Compound, Case, Method, Remark, Thermodynamic energy threshold E_thr at 0 K [eV]
gas-phase dissociative ionization e⁻ + Nb(NtBu)Br2 → NbBr2⁺ + NtBu + 2 e⁻, -, PBE0-D3(BJ)//ωB97X-D3(BJ), not checked against measurements, 13.13
electron-impact fragmentation of Zr(SiH3)Cl3 gas into the positive ion ZrCl3⁺ and the negative ion SiH3⁻, -, r2SCAN-D4//ωB97X-D3(BJ), not checked against measurements, 8.73
SiF3⁺ + NH3 + 2e⁻ channel in electron ionization of gas-phase SiF3(NH3), -, ωB97M-V//ωB97X-D3(BJ), not checked against measurements, 9.46
gas-phase dissociative electron attachment e⁻ + WO(NMe2) → W(NMe2) + O⁻, -, r2SCAN-D4//ωB97X-D3(BJ), not checked against measurements, 6.30
EI fragmentation MnH(CO)4 + e⁻ → [CO]⁺ + MnH(CO)3 + 2e⁻ (gas phase), -, r2SCAN-D4//ωB97X-D3(BJ), not checked against measurements; the double hybrid and the other functionals disagree; a ground state's spin is unsure, 15.75
gas-phase dissociative ionization e⁻ + Si(OMe)3(OPh) → Si(OMe)2(OPh) + OCH3⁺ (rearranged) + 2 e⁻, -, r2SCAN-D4//ωB97X-D3(BJ), not checked against measurements, 12.41
"e + Ga(O2CH) → Ga+ + O2CH- + e (ion-pair production, gas phase)", -, r2SCAN-D4//ωB97X-D3(BJ), not checked against measurements, 7.49
gas-phase ion-pair formation e⁻ + RhCp(CO)(SMe2) → Rh(CO)(SMe2)⁺ + Cp⁻ + e⁻, -, PBE0-D3(BJ)//ωB97X-D3(BJ), not checked against measurements; a ground state's spin is unsure, 8.28
the gas-phase ion-pair formation e⁻ + Ru(allyl)Cl(CO) → RuCl(CO)⁻ + allyl⁺ + e⁻, -, PBE0-D3(BJ)//ωB97X-D3(BJ), not checked against measurements, 8.92
O⁻ + ReO2(OH)⁺ ion-pair channel of gas-phase ReO3(OH) under electron impact, -, ωB97M-V//ωB97X-D3(BJ), not checked against measurements, 13.74
Cl-atom loss on electron ionization of gaseous CCl2I2 (products: CClI2⁺ + Cl + 2 e⁻), -, r2SCAN-D4//ωB97X-D3(BJ), -, 10.23
Cl⁻ production by DEA to gas-phase ZrCl4(NH3) with ZrCl3(NH3) as the neutral fragment, -, PBE0-D3(BJ)//ωB97X-D3(BJ), not checked against measurements, 1.21
gas-phase dissociative ionization e⁻ + GaMe2(SH) → GaMe(SH) + CH3⁺ + 2 e⁻, -, CCSD(T)//ωB97X-D3(BJ), not checked against measurements, 13.03
gas-phase dissociative electron attachment e⁻ + Pt(cod) → Pt⁻ + cod, "cod: 1,5-cyclooctadiene", ωB97M-V//ωB97X-D3(BJ), not checked against measurements, 0.49
H-atom loss on electron ionization of gaseous SiHCl2I (products: SiCl2I⁺ + H + 2 e⁻), -, r2SCAN-D4//ωB97X-D3(BJ), not checked against measurements, 11.25
gas-phase dissociative electron attachment e⁻ + Pt(MeCp)Me3 → Pt(MeCp)Me2⁻ + CH3, -, ωB97M-V//ωB97X-D3(BJ), not checked against measurements, 0.64
gas-phase dissociative electron attachment e⁻ + MoO2Cl2(py) → MoOCl2(py)⁻ + O, py: pyridine, r2SCAN-D4//ωB97X-D3(BJ), not checked against measurements, 4.08
gas-phase dissociative ionization e⁻ + InMeEt → InEt⁺ + CH3 + 2 e⁻, -, CCSD(T)//ωB97X-D3(BJ), not checked against measurements, 8.09
gas-phase dissociative ionization e⁻ + SiCl3(acac) → SiCl3 + acac⁺ (rearranged) + 2 e⁻, acac: acetylacetonato, ωB97M-V//ωB97X-D3(BJ), not checked against measurements, 12.50
F⁻ + AsF4⁺ ion-pair channel of gas-phase AsF5 under electron impact, -, PBE0-D3(BJ)//ωB97X-D3(BJ), not checked against measurements, 10.42
the gas-phase ion-pair formation e⁻ + HfF4(CO) → HfF3(CO)⁺ + F⁻ + e⁻, -, ωB97M-V//ωB97X-D3(BJ), not checked against measurements, 10.47
the gas-phase ion-pair formation e⁻ + HfMeF2 → HfF2⁺ + CH3⁻ + e⁻, -, r2SCAN-D4//ωB97X-D3(BJ), not checked against measurements, 10.72
gas-phase dissociative electron attachment e⁻ + n-Si4H10 → SiH3SiHSiH2SiH3 + H⁻, parent molecule: tetrasilane, CCSD(T)//ωB97X-D3(BJ), not checked against measurements, 2.93
Cl⁻ + RuCl(NH2)⁺ ion-pair channel of gas-phase RuCl2(NH2) under electron impact, -, PBE0-D3(BJ)//ωB97X-D3(BJ), not checked against measurements, 7.99